Simulation summary

## Ge2N2O (#36), (0 1 0)-oriented surface, 8.8 Å thick
hybrid DFT (HSE06) results
computed smallest direct gap: 2.945 eV

## CsTlP2S6 (#44), (1 0 0)-oriented surface, 10.6 Å thick
DFT-PBEsol results
computed smallest direct gap: 1.638 eV